compound & theory & work of separation [J m⁻²] & d$_{min}$ (film–substrate) [Å] & junction contact potential [eV] \\
\hline
Im$\bar{3}$m Li(100)/Pm$\bar{3}$m Ba$_3$SnO(100) junction & r2SCAN+rVV10 & 1.03 & 2.76 & 0.0493 \\